Crystal; System; Method; Remark; Result
amorphous SrTiO3; reaction Ti-O + H2O → Ti-OH + H-O of one molecule with one Ti-O bond, at one 1.78 Å bond picked as typical, with the attacked Ti bonded to 4 O, and the leaving O to 1 Ti and 3 Sr at angles of 99°, 108° and 133° to the bond; PBE0-D3(BJ) on r2SCAN+rVV10 geometries; "the same calculation in r2SCAN+rVV10 missed its lab check on reaction energies; a learned potential made the glass; other bonds change too; the search is unsure in glasses with a metal; the attacked bond doesn't fully break"; overall reaction energy from the free gas molecule and guest-free glass to the product (negative if downhill) -0.10 eV
a-Al2O3 with a surface OH coverage of 7.2 per nm²; "reaction O-[C4H12NSi]* + AlMe3 → O-AlMe2* + [C4H12NSi]Me (AlMe3 = trimethylaluminium) at a full inhibitor layer of bis(dimethylamino)dimethylsilane (bound by SiMe2(NMe2)2 + H* → SiC4H12N* + C2H7N; 1.8 per nm²), 1.11 nm² of surface per supercell"; optB88-vdW//r2SCAN+rVV10; "not checked against measurements; one patch of a glass that a learned potential made; the slab has a lower form"; "reaction energy with the products still adsorbed, referenced to the separated reactants -0.72 eV; reaction energy from the separated reactants to the separated products 0.06 eV"
Cu (111), bare; "reaction [C4H4N]* + HfCp(NMe2)3 → NMe2* + [C4H4N]Hf(C5H5)(NMe2)2* (HfCp(NMe2)3 = (cyclopentadienyl)tris(dimethylamido)hafnium) at a full inhibitor layer of pyrrole (bound by pyrrole → C4H4N* + ½ H2; 4.0 per nm²), less one molecule per cell,, 1.48 nm² of surface per supercell"; r2SCAN+rVV10; "not checked against measurements; a product has no bond to the surface, and might desorb"; reaction energy with the products still adsorbed, referenced to the separated reactants -1.02 eV
a-SiO2 with a surface OH coverage of 4.1 per nm²; "reaction C6H15OSi* + H* → C6H16OSi at a full inhibitor layer of (tert-butyl)(dimethylamino)dimethylsilane (bound by SiMe2(tBu)(NMe2) + H* → SiC6H15* + C2H7N; 2.1 per nm²), 1.45 nm² of surface per supercell"; HSE06-D3(BJ)//r2SCAN+rVV10; "r2SCAN+rVV10 missed its lab check on layers' densities and losses; one patch of a glass that a learned potential made; the slab has a lower form"; reaction energy to the separated products 2.59 eV
a-TiO2 with a surface OH coverage of 4.1 per nm²; reaction O-H* + HfCp(OMe)3 → O-Hf(C5H5)(OMe)2* + MeOH (HfCp(OMe)3 = (cyclopentadienyl)trimethoxohafnium), 1.46 nm² of surface per supercell; optB88-vdW//r2SCAN+rVV10; "not checked against measurements; one patch of a glass that a learned potential made"; "reaction energy with the products still adsorbed, referenced to the separated reactants -2.40 eV; reaction energy from the separated reactants to the separated products -1.14 eV; desorption energy of the gaseous by-product 1.26 eV"
Langmuir–Hinshelwood step MoI2* + H* → MoI* + HI* on the Si-terminated (10-11) plane of hexagonal-phase MoSi2; -; optB88-vdW//rev-vdW-DF2; this method puts whole depositions too far uphill; surface reaction energy ΔE, each adsorbate in its own cell 1.39 eV
the reaction AlH(CH3)I* → Al(CH3)I* + H* on Al-terminated γ-TiAl(110); -; optB88-vdW//rev-vdW-DF2; this method puts whole depositions too far uphill; surface reaction energy ΔE, each adsorbate in its own cell -0.45 eV
*CH3CH2CH2 → *CH3CH2CH + *H over Co(0001); -; RPBE//rev-vdW-DF2; not checked against measurements; surface reaction energy ΔE, each adsorbate in its own cell -0.18 eV
*SiF2 → *SiF + *F on Mo3Si(110) (Si-terminated); -; r2SCAN+rVV10//rev-vdW-DF2; not checked against measurements; surface reaction energy ΔE, each adsorbate in its own cell 0.18 eV
surface reaction MoCl5(ads) + B(ads) → MoCl4(ads) + BCl(ads) on Mo(110) bearing 23.2 preadsorbed B per nm²; slab area 1.12 × 10⁻¹⁴ cm² per cell; rev-vdW-DF2; "this method puts whole depositions too far uphill; an adsorbed state may be short-lived"; surface reaction energy ΔE, each adsorbate in its own cell -3.08 eV
*HN(CH3)2 → *N(CH3)2 + *H on NiSi2(111) (Si-terminated); -; optB88-vdW//rev-vdW-DF2; not checked against measurements; surface reaction energy ΔE, each adsorbate in its own cell -0.21 eV
the reaction NH* → H* + N* on Al-terminated RuAl(100); -; r2SCAN+rVV10//rev-vdW-DF2; not checked against measurements; surface reaction energy ΔE, each adsorbate in its own cell 0.50 eV
a-Si3N4 with an areal density of 4.3 per nm² for NH2 and 4.3 per nm² for NH; "reaction CoCp(CO)2 → CoC7H5O2* (in which the surface's Si-N bond parts; CoCp(CO)2 = dicarbonyl(cyclopentadienyl)cobalt), 1.16 nm² of surface per supercell"; optB88-vdW//r2SCAN+rVV10; "not checked against measurements; its edge-sharing tetrahedra may be unusually reactive; one patch of a glass that a learned potential made; the slab has a lower form"; energy change from isolated reactants to adsorbed products, surface annealed -0.77 eV
non-crystalline Al2SiO5; reaction Si-O + NH3 → Si-NH2 + H-O of one molecule with one Si-O bond, 3-bond average, typical sites; r2SCAN+rVV10; "this method missed its lab check on reaction energies; a learned potential made the glass; the search is unsure in glasses with a metal; at some sites the attacked bond doesn't fully break"; overall reaction energy from the free gas molecule and guest-free glass to the product (negative if downhill) 1.21 eV
Si(111) covered by 1 ML H (one per top Si atom); etch step (*Si)GeF3 + F2(g) → *SiF + GeF4(g) (F2 breaking the last Ge-Si back bond), periodic surface cell, 1.15 nm² in area; r2SCAN+rVV10; not checked against measurements; reaction energy from the separated reactants to the separated products -6.34 eV
reaction chd* → cyclo[CH2CHCHCHCHCH]* + H* on Si-terminated C54-TiSi2(111); chd: 1,3-cyclohexadiene; rev-vdW-DF2; not checked against measurements; surface reaction energy ΔE, each adsorbate in its own cell 0.21 eV